Q: What does HSE06 give for a monoclinic CaAg2ZnF8(010) slab (C2/m) (10.3-Å-thick slab) (remark: doubtful: it includes the strain energy of another functional's geometry)?
A: The surface energy σ is 0.18 J m⁻².

Q: What does PBEsol give for the P_B defect in tetragonal W2B (I4/mcm) (1 out of 8)?
A: The substitution energy is 0.67 eV.

Q: What does r2SCAN give for vanadium at the W position in tetragonal Al2WO6 (P4_2/mnm) (1 out of 4) (remark: doubtful)?
A: The substitution energy is 1.89 eV.

Task: estimate the r2SCAN result for an orthorhombic YCuO3(010) slab (Pbcm) (6.1-Å-thick slab).
Answer: EA 4.86 eV

Q: What does HSE06 give for an orthorhombic Sr3Pd2As3(001) slab (Cmcm) (7.9-Å-thick slab) (remark: doubtful: it includes the strain energy of another functional's geometry)?
A: The surface energy σ is 0.84 J m⁻².

Q: What does PBEsol give for rhombohedral Sr2FeAuO6 (R-3) (remark: not the ground state)?
A: The DOS near EF (about ±0.2 eV) is 0.253 states/eV per atom, the spin polarization near EF is -22.79 % and the maximum atom-resolved spin moment is 2.622 μB.

Task: estimate the PBEsol result for a trigonal CsSrBiBr6(11-20) slab (P312) (15.3-Å-thick slab).
Answer: mean nearest-neighbour distance 2.901 angstrom, film thickness measured between the outermost atomic centers 14.14 angstrom and min. internuclear distance 2.610 angstrom

Task: estimate the r2SCAN+rVV10 result for the neutral V_Si defect in tetragonal BaAlSiF (P4/nmm) (32-atom supercell, referenced to the pure elements) (remark: doubtful).
Answer: energy of formation 1.59 eV